With r2SCAN+rVV10, we obtain for the etch step (*Ge)(*GeH)2Ge(OH) + H2O(g) + NH3(g) → (*Ge)(*GeH)Ge(OH)2 + *GeH2 + NH3(g) (H2O breaking the Ge-Ge chain bond, with NH3 as the proton's relay) on H/Ge(110) at a coverage of one H on every top-layer Ge atom (1.36 nm² surface cell) (remark: this method missed its lab check on barriers) an activation barrier (from the adsorbed state) of 1.96 eV, a transition-state energy (relative to the separated reactants) of 1.07 eV and a reverse barrier (from the adsorbed products) of 0.40 eV.
Calculations on the reaction O-SiH(OH)2* + H2O → O-Si(OH)3* + H2 (co-reactant's ligand exchange; following O-H* + SiH(NMe2)3 → O-SiH(NMe2)2* + HNMe2 and then O-SiH(NMe2)2* + H2O → O-SiH(NMe2)(OH)* + HNMe2 and then O-SiH(NMe2)(OH)* + H2O → O-SiH(OH)2* + HNMe2; the grafted Si is bonded to one O of the surface) on hydroxylated α-cristobalite SiO<sub>2</sub>(101) (single silanols, 4.9 OH/nm²) (1.63 nm² supercell) with HSE06-D3(BJ)//r2SCAN+rVV10 (remark: r2SCAN+rVV10 missed its lab check on barriers; a higher saddle may lie on the way) yield an activation barrier (from the adsorbed state) of 1.88 eV, a transition-state energy (relative to the separated reactants) of 1.14 eV and a reverse barrier (from the adsorbed products) of 2.04 eV.
With HSE06-D3(BJ)//r2SCAN+rVV10, we obtain for the reaction N-H* + WF6 → N-WF5* + HF (first ligand exchange) on β-Si<sub>3</sub>N<sub>4</sub>(10-10) surface with 4.5 NH<sub>2</sub>/nm² and 4.5 NH/nm² (1.32 nm² supercell) (remark: r2SCAN+rVV10 missed its lab check on barriers; other bonds change too) an activation barrier (from the adsorbed state) of 0.91 eV, a transition-state energy (relative to the separated reactants) of -0.32 eV, a reverse barrier (from the adsorbed products) of 1.31 eV and an overall barrier (largest rise from any state to a later one, desorption included) of 0.91 eV.
Calculations on the etch step (*Si)(*SiH)2SiH → the surface without it + SiH2(g) (SiH2 leaving, with its neighbour's H) on Si(110), with one H on each top Si atom (1.25 nm² cell) with r2SCAN+rVV10 (remark: this method missed its lab check on barriers; a spin crossing wasn't calculated; a structure isn't fully relaxed; for the first to leave a perfect terrace; the products lie above the transition state; the saddle covers only part of the step) yield an activation barrier of 2.91 eV.
Calculations on the reaction GeH4(g) + H* → GeH3* + H2(g) (exchange with a surface group; the molecule's H atom bonds to the surface group's H atom, and the rest of the molecule stays on the surface) at a surface N adatom on H-terminated AlN(0001)-(2×2) with N adatoms (1.00 nm² surface cell) with r2SCAN+rVV10 (remark: not checked against measurements) yield an activation barrier (from the adsorbed state) of 2.76 eV, a transition-state energy (relative to the separated reactants) of 2.52 eV and an overall barrier (largest rise from any state to a later one, desorption included) of 2.76 eV.
With RPBE//r2SCAN+rVV10, we obtain for the reaction O-H* + (O)2ZrCl2* → (O)3ZrCl* + HCl (later ligand exchange; following O-H* + ZrCl4 → O-ZrCl3* + HCl and then O-H* + O-ZrCl3* → (O)2ZrCl2* + HCl; the grafted Zr is bonded to two O and one OH of the surface) on hydroxylated alpha-Al<sub>2</sub>O<sub>3</sub> (0001) surface with 15.3 bridging OH groups per square nanometre (1.37 nm² surface cell) (remark: r2SCAN+rVV10 missed its lab check on barriers; a higher saddle may lie on the way; other bonds change too; the saddle covers only part of the step) an activation barrier of 1.11 eV and an overall barrier (largest rise from any state to a later one, desorption included) of 1.11 eV.
With HSE06-D3(BJ)//r2SCAN+rVV10 with a ωB97M-V cluster correction, we obtain for the reaction F* + H* → HF(g) (recombinative desorption) at two top atoms that face each other across a trough (Si-F and Ge-H) on otherwise H-covered Si(110) (1.25 nm² cell) (remark: r2SCAN+rVV10 missed its lab check on barriers; the saddle may be that of another motion) an activation barrier of 2.89 eV and a reverse barrier (from the adsorbed products) of 0.01 eV.
Calculations on the reaction GeH4(g) → GeH3* + H* (dissociative adsorption; GeH3 goes to the Ga atom and H to the Sb atom) at two bonded surface atoms (bare Ga and bare Sb) on clean GaSb (110) (1.58 nm² surface cell) with HSE06-D3(BJ)//r2SCAN+rVV10 (remark: r2SCAN+rVV10 missed its lab check on barriers) yield an activation barrier (from the adsorbed state) of 1.04 eV, a transition-state energy (relative to the separated reactants) of 0.57 eV, a reverse barrier of 0.76 eV and an overall barrier (largest rise from any state to a later one) of 1.04 eV.